DFT results

Formula & Space group & System & Theory & Remark & Result \\
\hline
bare β-Ga2O3(010) & - & ordered monolayer of the amine C4H11N (R-NH2 → RNH2*, R = butyl), 4.37 molecules per nm², 3 per cell & rev-vdW-DF2 & this kind of calculation missed its lab check; includes a rearrangement of the surface & SAM thickness (uncoated surface's top atom to molecules' top atom, H atoms excluded) 5.2 Å \\
NiSi (nickel monosilicide) & Pnma & randomly placed Ag atoms on Ni sites, 12% of Ni sites, equivalent to 6.2 per 100 total lattice sites & GGA-PBEsol & - & root mean square deviation (RMSD) of atomic positions from the lattice sites 0.11 Å; maximum principal strain relative to the perfect crystal at equal volume, in any cell, ±2 percentage points 1.5 % \\
In-Zn-O in the amorphous phase (In:Zn at. ratio 5:1) & - & O atom (neighbours Zn at 1.94 Å (which has 4 O), In at 2.05 Å (5 O), In at 2.20 Å (6 O), In at 2.27 Å (6 O)), pristine, quenched model 7, 1 eV broadening, energies calibrated against the measured ZnO peak & r²SCAN with half a core hole & such values missed their lab check; a learned potential made the glass & O K-edge absorption onset at a cross section of 0.25 Mb 531.36 eV; O K-edge XAS centroid (528–548 eV) 538.78 eV; position of the 1st of 3 absorption peaks at the O K edge 533.1 eV; O K-edge absorption peak energy (2nd of 3 peaks) 537.4 eV; photon energy at the 3rd of 3 O K-edge absorption maxima 544.8 eV \\
amorphous In-Ga-Zn-O (In:Ga:Zn = 5:1:6) & - & O atom (bonded to 2 In and 2 Zn; 3.83 Å from the defect) at interstitial H (charge +1; as a hydroxyl; nearest metals Ga at 2.4 Å, In at 2.6 Å, Zn at 2.9 Å, In at 3.1 Å and In at 3.2 Å) & r²SCAN & not checked against measurements; a learned potential made the glass; without the cell's charged background, about 0.2 eV higher per unit of positive charge; with the core hole its sign may differ & O 1s binding energy shift in the initial-state approximation, relative to the O mean in the pristine film 0.05 eV; initial-state O 1s core-level binding energy shift relative to the same atom in the defect-free structure 0.17 eV \\
reaction Ir(cod)(Cp)* → Ir(cyclo[CCH2CH2CHCHCH2CH2CH])(Cp)* + H* on Ir(111) precovered with 1.2 (Cp) per nm² & - & 1.61 nm² cell, cod: 1,5-cyclooctadiene & harmonic transition-state theory on optB88-vdW//rev-vdW-DF2 & the same calculation in rev-vdW-DF2 missed its lab check on clean surfaces' barriers; may be too fast, as any rise to the separated fragments isn't counted & log10(k$_1$/s⁻¹), forward step, T = 200 °C 5.8; log10(k$_1$/s⁻¹), forward step, T = 300 °C 7.0; log10(k$_1$/s⁻¹), forward step, T = 400 °C 7.9 \\
amorphous In-Ga-Zn-O (In:Ga:Zn = 4:1:1) & - & In atom (bonded to 6 O; 2.55 Å from the defect) at interstitial H (charge +1; as a hydroxyl; nearest metals In at 2.5 Å, Zn at 2.5 Å, In at 2.6 Å, In at 2.8 Å and In at 3.0 Å) & HSE06 on r²SCAN geometries & such values missed their lab check, which had only other elements; a learned potential made the glass & quadrupole coupling constant C_Q of ¹¹⁵In -317 MHz \\
TaF* → Ta* + F* on TaSi$_2$(10-12), Si termination, Cl precoverage 3.9 nm⁻² & - & surface cell area 1.53 nm² & harmonic transition-state theory on r²SCAN+rVV10//rev-vdW-DF2 & the same calculation in rev-vdW-DF2 missed its lab check on clean surfaces' barriers & log10(k$_1$/s⁻¹), forward step, T = 200 °C -1.9; log10(k$_1$/s⁻¹), forward step, T = 300 °C 0.6; log10(k$_1$/s⁻¹), forward step, T = 400 °C 2.3 \\
Co (cobalt) & Fm-3m & helium hopping between interstitial positions, ferromagnetic, highest transition state on the 3D diffusion path, He with 6 Co neighbors & RPBE & rough, from a coarse k-mesh & relaxation volume 7.8 Å³ \\